Computed values

cubic magnesium scandium oxide (Mg2Sc6O) (space group Fm-3m), -3.6% equibiaxial strain in (001) by r²SCAN+D3(BJ)-ATM => density of electronic states g(E) within roughly 0.2 eV on either side of the Fermi level 1.031 states/eV per atom, ΔE vs. the undeformed cell 20.14 meV atom⁻¹, average in-plane stress (σ_xx + σ_yy)/2 (tensile > 0) -4.594 GPa
Y4Pd2ZnGa (space group R-3m) by PBEsol => density of electronic states g(E) within roughly 0.2 eV on either side of the Fermi level 0.630 states/eV per atom, G_Hill 31.27 GPa, VRH Young's modulus 83.52 GPa, c11 130.1 GPa, c12 64.23 GPa, c13 60.11 GPa